Computed values

We ran r2SCAN on a Zn atom (bonded to 4 O; 2.55 Å from the defect) at an O vacancy holding two H (charge +2; as one H on metal and a hydroxyl; the missing O was bonded to 2 In, 1 Ga and 1 Zn; nearest metals Ga at 1.7 Å, Zn at 2.2 Å, In at 2.3 Å, In at 2.3 Å and In at 3.7 Å) in non-crystalline InGaZnO₄ formed by cooling at 270 kelvin per picosecond (remark: not checked against measurements; a learned potential made the glass; without the cell's charged background, about 0.2 eV higher per unit of positive charge; with the core hole its sign may differ) and found that its ΔEB(Zn 1s, initial state) with respect to the pristine-film Zn average is 0.41 eV and its change in the atom's initial-state Zn 1s binding energy on introducing the defect is 0.28 eV.